Computed values

At the r²SCAN level, BeBa6Li6B47 [P4mm] shows a volumetric mass density of 3.66 g/cm3, an energy relative to competing phases of 44 meV atom⁻¹, a cohesive energy of 5.66 eV atom⁻¹ and a density of states at the Fermi level of 0.10 per eV per atom.

According to r²SCAN+U, MoSbO4 [I4_1md] has a volumetric mass density of 6.50 g/cm3 and an energy relative to competing phases of 2 meV atom⁻¹.

According to r²SCAN, germanium(IV) sulfide (GeS2) [Cmcm] has a volumetric mass density of 3.74 g/cm3, an energy relative to competing phases of 259 meV atom⁻¹, a cohesive energy of 3.41 eV atom⁻¹ and a density of states at the Fermi level of 0.21 per eV per atom. When GeS2 (orthorhombic, Fdd2) is measured, the density is 2.94 g/cm³ (single crystal). When GeS2 (phase not stated) is measured, the cohesive energy is 3.63 eV per atom (heats of formation).

According to r²SCAN+rVV10, PtTaTe3 [C2/m] has a volumetric mass density of 9.82 g/cm3, an energy relative to competing phases of 181 meV atom⁻¹, a cohesive energy of 4.68 eV atom⁻¹ and a density of states at the Fermi level of 0.39 per eV per atom.